r2SCAN + spin-orbit coupling gives La2Ir7 (R-3m) (r2SCAN structure) a ballistic conductance per area (across the (0001) plane) of 0.281 ×10¹⁵ S/m², a ballistic conductance per area (across the (10-10) plane) of 0.383 ×10¹⁵ S/m², a ballistic conductance per area (across the (11-20) plane) of 0.386 ×10¹⁵ S/m² and a ballistic conductance per area (across the (10-11) plane) of 0.382 ×10¹⁵ S/m². DFT (PBEsol) predicts that NaPd3O4 (Pm-3n) (cell and coordinates from the r²SCAN meta-GGA) has a ballistic conductance per area (across the (001) plane) of 0.350 ×10¹⁵ S/m², a ballistic conductance per area (across the (110) plane) of 0.367 ×10¹⁵ S/m² and a ballistic conductance per area (across the (111) plane) of 0.387 ×10¹⁵ S/m². HSE06 hybrid DFT predicts that Sr2Pt2Cd (Immm) (r²SCAN geometry, a < b < c setting) has a ballistic conductance per area (across the (001) plane) of 0.323 ×10¹⁵ S/m², a ballistic conductance per area (across the (100) plane) of 0.502 ×10¹⁵ S/m², a ballistic conductance per area (across the (010) plane) of 0.479 ×10¹⁵ S/m², a ballistic conductance per area (across the (110) plane) of 0.512 ×10¹⁵ S/m², a ballistic conductance per area (across the (101) plane) of 0.498 ×10¹⁵ S/m² and a ballistic conductance per area (across the (011) plane) of 0.457 ×10¹⁵ S/m². LAK gives famatinite Cu3SbS4 (I-42m) (r2SCAN structure) (remark: its Fermi surface is small, so slight doping could change this greatly; it has a gap, or nearly one, in some functional, so may be no metal) a ballistic conductance per area (across the (001) plane) of 0.0269 ×10¹⁵ S/m², a ballistic conductance per area (across the (100) plane) of 0.0308 ×10¹⁵ S/m², a ballistic conductance per area (across the (110) plane) of 0.0314 ×10¹⁵ S/m², a ballistic conductance per area (across the (101) plane) of 0.0303 ×10¹⁵ S/m² and a ballistic conductance per area (across the (111) plane) of 0.0308 ×10¹⁵ S/m². LAK gives LaSn (Cmcm) (r2SCAN structure, axes c < a < b) a ballistic conductance per area (across the (111) plane) of 0.382 ×10¹⁵ S/m². HSE06 hybrid DFT predicts that D88 pentatitanium trisilicide (cell and coordinates from the r²SCAN meta-GGA) has a ballistic conductance per area (across the (0001) plane) of 0.368 ×10¹⁵ S/m², a ballistic conductance per area (across the (10-10) plane) of 0.261 ×10¹⁵ S/m², a ballistic conductance per area (across the (11-20) plane) of 0.260 ×10¹⁵ S/m² and a ballistic conductance per area (across the (10-11) plane) of 0.348 ×10¹⁵ S/m². r2SCAN meta-GGA predicts that beta-TiCu4 (geometry optimized at the r²SCAN level, axis convention b < a < c) has a ballistic conductance per area (across the (111) plane) of 0.507 ×10¹⁵ S/m². r2SCAN + spin-orbit coupling predicts that RhSn2 (Cmce) (r²SCAN geometry, b < c < a setting) has a ballistic conductance per area (across the (001) plane) of 0.409 ×10¹⁵ S/m², a ballistic conductance per area (across the (100) plane) of 0.157 ×10¹⁵ S/m², a ballistic conductance per area (across the (010) plane) of 0.405 ×10¹⁵ S/m², a ballistic conductance per area (across the (110) plane) of 0.371 ×10¹⁵ S/m², a ballistic conductance per area (across the (101) plane) of 0.373 ×10¹⁵ S/m² and a ballistic conductance per area (across the (011) plane) of 0.380 ×10¹⁵ S/m². TASK gives NiBe (Pm-3m) (remark: not checked against measurements; the lattice has imaginary phonons at 295 K in one or more functionals) a ballistic conductance per area (across the (001) plane) of 1.02 ×10¹⁵ S/m², a ballistic conductance per area (across the (110) plane) of 1.00 ×10¹⁵ S/m², a ballistic conductance per area (across the (111) plane) of 1.03 ×10¹⁵ S/m² and a ballistic conductance per area (mean over all planes) of 1.02 ×10¹⁵ S/m². TASK gives beta-MgPd3 (Pm-3m) (remark: not checked against measurements) a ballistic conductance per area (across the (001) plane) of 0.794 ×10¹⁵ S/m², a ballistic conductance per area (across the (110) plane) of 0.840 ×10¹⁵ S/m², a ballistic conductance per area (across the (111) plane) of 0.843 ×10¹⁵ S/m² and a ballistic conductance per area (mean over all planes) of 0.828 ×10¹⁵ S/m². LAK gives C49-titanium disilicide (r2SCAN cell and atomic positions, with b > c > a) a ballistic conductance per area (across the (001) plane) of 0.382 ×10¹⁵ S/m², a ballistic conductance per area (across the (100) plane) of 0.365 ×10¹⁵ S/m², a ballistic conductance per area (across the (010) plane) of 0.216 ×10¹⁵ S/m², a ballistic conductance per area (across the (110) plane) of 0.358 ×10¹⁵ S/m², a ballistic conductance per area (across the (101) plane) of 0.383 ×10¹⁵ S/m² and a ballistic conductance per area (across the (011) plane) of 0.375 ×10¹⁵ S/m². DFT (PBEsol) gives δ-Pd2Al3 (P-3m1) (remark: not checked against measurements) a ballistic conductance per area (across the (0001) plane) of 0.455 ×10¹⁵ S/m², a ballistic conductance per area (across the (10-10) plane) of 0.566 ×10¹⁵ S/m², a ballistic conductance per area (across the (11-20) plane) of 0.556 ×10¹⁵ S/m², a ballistic conductance per area (across the (10-11) plane) of 0.540 ×10¹⁵ S/m² and a ballistic conductance per area (mean over all planes) of 0.531 ×10¹⁵ S/m². r2SCAN + spin-orbit coupling predicts that CsCl-type LuPd (Pm-3m) (remark: not checked against measurements) has a ballistic conductance per area (across the (001) plane) of 0.785 ×10¹⁵ S/m², a ballistic conductance per area (across the (110) plane) of 0.889 ×10¹⁵ S/m², a ballistic conductance per area (across the (111) plane) of 0.933 ×10¹⁵ S/m² and a ballistic conductance per area (mean over all planes) of 0.882 ×10¹⁵ S/m². HSE06 hybrid DFT gives La2CuGe6 (Amm2) (r2SCAN structure, axes b < a < c) a ballistic conductance per area (across the (111) plane) of 0.310 ×10¹⁵ S/m². LAK gives BaGa2H2 (P-3m1) (r2SCAN structure) (remark: its Fermi surface is small, so slight doping could change this greatly) a ballistic conductance per area (across the (0001) plane) of 0.0289 ×10¹⁵ S/m², a ballistic conductance per area (across the (10-10) plane) of 0.0367 ×10¹⁵ S/m², a ballistic conductance per area (across the (11-20) plane) of 0.0364 ×10¹⁵ S/m² and a ballistic conductance per area (across the (10-11) plane) of 0.0337 ×10¹⁵ S/m². HSE06 hybrid DFT gives SrAg2Ge2 (I4/mmm) (remark: not checked against measurements) a ballistic conductance per area (across the (001) plane) of 0.534 ×10¹⁵ S/m², a ballistic conductance per area (across the (100) plane) of 0.423 ×10¹⁵ S/m², a ballistic conductance per area (across the (110) plane) of 0.429 ×10¹⁵ S/m², a ballistic conductance per area (across the (101) plane) of 0.443 ×10¹⁵ S/m², a ballistic conductance per area (across the (111) plane) of 0.434 ×10¹⁵ S/m² and a ballistic conductance per area (mean over all planes) of 0.465 ×10¹⁵ S/m². r2SCAN + spin-orbit coupling gives YPd2Si (Pnma) (crystal structure from r²SCAN, lattice constants ordered c < b < a) a ballistic conductance per area (across the (111) plane) of 0.236 ×10¹⁵ S/m². HSE06 hybrid DFT gives CsCl-type YAl (cell and coordinates from the r²SCAN meta-GGA) a ballistic conductance per area (across the (001) plane) of 0.325 ×10¹⁵ S/m², a ballistic conductance per area (across the (110) plane) of 0.333 ×10¹⁵ S/m² and a ballistic conductance per area (across the (111) plane) of 0.330 ×10¹⁵ S/m². r2SCAN + spin-orbit coupling predicts that YNiB4 (I4/mmm) (cell and coordinates from the r²SCAN meta-GGA) has a ballistic conductance per area (across the (001) plane) of 0.326 ×10¹⁵ S/m², a ballistic conductance per area (across the (100) plane) of 0.322 ×10¹⁵ S/m², a ballistic conductance per area (across the (110) plane) of 0.315 ×10¹⁵ S/m², a ballistic conductance per area (across the (101) plane) of 0.338 ×10¹⁵ S/m² and a ballistic conductance per area (across the (111) plane) of 0.330 ×10¹⁵ S/m². RPBE gives LaPt (Cmcm) (remark: not checked against measurements) a ballistic conductance per area (across the (001) plane) of 0.752 ×10¹⁵ S/m², a ballistic conductance per area (across the (100) plane) of 0.590 ×10¹⁵ S/m², a ballistic conductance per area (across the (010) plane) of 0.500 ×10¹⁵ S/m², a ballistic conductance per area (across the (110) plane) of 0.599 ×10¹⁵ S/m², a ballistic conductance per area (across the (101) plane) of 0.703 ×10¹⁵ S/m² and a ballistic conductance per area (across the (011) plane) of 0.718 ×10¹⁵ S/m². r2SCAN meta-GGA gives Pd2B (Pnnm) (r2SCAN-relaxed structure, c < a < b) a ballistic conductance per area (across the (111) plane) of 0.557 ×10¹⁵ S/m². r2SCAN + spin-orbit coupling predicts that NaLi5Sn4 (R3m) (cell and coordinates from the r²SCAN meta-GGA) has a ballistic conductance per area (across the (0001) plane) of 0.182 ×10¹⁵ S/m², a ballistic conductance per area (across the (10-10) plane) of 0.204 ×10¹⁵ S/m², a ballistic conductance per area (across the (11-20) plane) of 0.207 ×10¹⁵ S/m² and a ballistic conductance per area (across the (10-11) plane) of 0.202 ×10¹⁵ S/m². r2SCAN + spin-orbit coupling predicts that YPdGa2 (Cmcm) (r2SCAN cell and atomic positions, with b > c > a) has a ballistic conductance per area (across the (001) plane) of 0.438 ×10¹⁵ S/m², a ballistic conductance per area (across the (100) plane) of 0.509 ×10¹⁵ S/m², a ballistic conductance per area (across the (010) plane) of 0.425 ×10¹⁵ S/m², a ballistic conductance per area (across the (110) plane) of 0.496 ×10¹⁵ S/m², a ballistic conductance per area (across the (101) plane) of 0.500 ×10¹⁵ S/m² and a ballistic conductance per area (across the (011) plane) of 0.465 ×10¹⁵ S/m². r2SCAN + spin-orbit coupling predicts that IrCuB (Fdd2) (r2SCAN-relaxed structure, c < a < b) has a ballistic conductance per area (across the (111) plane) of 0.210 ×10¹⁵ S/m². LAK predicts that molybdenum boron carbide (Cmcm) (r2SCAN-relaxed structure, c < a < b) (remark: the lattice has imaginary phonons at 295 K in one or more functionals) has a ballistic conductance per area (across the (111) plane) of 0.757 ×10¹⁵ S/m². HSE06 hybrid DFT predicts that La2Ni3 (Cmce) (r2SCAN cell and atomic positions, with b > c > a) has a ballistic conductance per area (across the (001) plane) of 0.432 ×10¹⁵ S/m², a ballistic conductance per area (across the (100) plane) of 0.366 ×10¹⁵ S/m², a ballistic conductance per area (across the (010) plane) of 0.384 ×10¹⁵ S/m², a ballistic conductance per area (across the (110) plane) of 0.376 ×10¹⁵ S/m², a ballistic conductance per area (across the (101) plane) of 0.386 ×10¹⁵ S/m² and a ballistic conductance per area (across the (011) plane) of 0.425 ×10¹⁵ S/m². HSE06 hybrid DFT predicts that LuNi2Al3 (P6/mmm) (cell and coordinates from the r²SCAN meta-GGA) has a ballistic conductance per area (across the (0001) plane) of 0.450 ×10¹⁵ S/m², a ballistic conductance per area (across the (10-10) plane) of 0.401 ×10¹⁵ S/m², a ballistic conductance per area (across the (11-20) plane) of 0.398 ×10¹⁵ S/m² and a ballistic conductance per area (across the (10-11) plane) of 0.472 ×10¹⁵ S/m². r2SCAN + spin-orbit coupling gives Mo3Al2C (P4132) (cell and coordinates from the r²SCAN meta-GGA) a ballistic conductance per area (across the (001) plane) of 0.314 ×10¹⁵ S/m², a ballistic conductance per area (across the (110) plane) of 0.300 ×10¹⁵ S/m² and a ballistic conductance per area (across the (111) plane) of 0.304 ×10¹⁵ S/m². r2SCAN meta-GGA predicts that BaAu2Sn2 (P4/nmm) (cell and coordinates from the r²SCAN meta-GGA) has a ballistic conductance per area (across the (001) plane) of 0.283 ×10¹⁵ S/m², a ballistic conductance per area (across the (100) plane) of 0.540 ×10¹⁵ S/m², a ballistic conductance per area (across the (110) plane) of 0.524 ×10¹⁵ S/m², a ballistic conductance per area (across the (101) plane) of 0.520 ×10¹⁵ S/m² and a ballistic conductance per area (across the (111) plane) of 0.512 ×10¹⁵ S/m². LAK predicts that lutetium monosilicide (Cmcm) (r2SCAN-relaxed structure, c < a < b) has a ballistic conductance per area (across the (001) plane) of 0.764 ×10¹⁵ S/m², a ballistic conductance per area (across the (100) plane) of 0.231 ×10¹⁵ S/m², a ballistic conductance per area (across the (010) plane) of 0.304 ×10¹⁵ S/m², a ballistic conductance per area (across the (110) plane) of 0.247 ×10¹⁵ S/m², a ballistic conductance per area (across the (101) plane) of 0.590 ×10¹⁵ S/m² and a ballistic conductance per area (across the (011) plane) of 0.722 ×10¹⁵ S/m². r2SCAN meta-GGA gives B19 WIr (remark: not checked against measurements) a ballistic conductance per area (across the (111) plane) of 1.03 ×10¹⁵ S/m² and a ballistic conductance per area (mean over all planes) of 0.994 ×10¹⁵ S/m². DFT (PBEsol) gives Li7Sn2 (Cmmm) (r2SCAN-relaxed structure, c < a < b) a ballistic conductance per area (across the (001) plane) of 0.223 ×10¹⁵ S/m², a ballistic conductance per area (across the (100) plane) of 0.153 ×10¹⁵ S/m², a ballistic conductance per area (across the (010) plane) of 0.0876 ×10¹⁵ S/m², a ballistic conductance per area (across the (110) plane) of 0.137 ×10¹⁵ S/m², a ballistic conductance per area (across the (101) plane) of 0.220 ×10¹⁵ S/m² and a ballistic conductance per area (across the (011) plane) of 0.218 ×10¹⁵ S/m².